Calculated properties

Y5C in #166 by r2SCAN -> DOS within ~0.4 eV of EF 1.149 states/eV per atom
SrPdTe (11-20) in #187, 6.9 Å thick by HSE06 (remark: doubtful: it includes the strain energy of another functional's geometry) -> surface energy σ 0.67 J m⁻²
CaPd2Au10 in #2, neutral interstitial palladium, supercell size: 26 atoms by HSE12s -> DOS within ~0.4 eV of EF 0.257 states/eV per atom
Hf4PdCu in P4/mmm, (110) surface, 11.2 Å film by N12 (remark: doubtful: it includes the strain energy of another functional's geometry) -> surface energy σ 2.07 J m⁻²
K4CdCl6 (potassium hexachlorocadmate) in #167, neutral cadmium on the potassium site (8-fold site), 44-atom cell, chemical potentials of the pure elements by LDA (remark: doubtful: it includes the strain energy of another functional's geometry) -> formation enthalpy 4.21 eV
Ta6NbN7 in Pm, Hf substituting for Ta (site 2 of 3), 1 in 12 by PBEsol -> DOS within ~0.4 eV of EF 0.236 states/eV per atom
YPd3AuB in #191, yttrium-site lutetium (18-fold site), 1 out of 6 by PET-OMAD-S (machine-learned potential) -> substitution energy E_sub 0.45 eV
Ti3Pd4In2 in #164 by SevenNet-l3i5 (machine-learned potential) -> volume per atom 16.8 Å³ per atom